CrSbS3 (Pnma); r²SCAN+rVV10; Cr RMS displacement per axis at 298 K 0.081 Å; Sb RMS displacement per axis at 298 K 0.112 Å; S RMS displacement per axis at 298 K 0.091 Å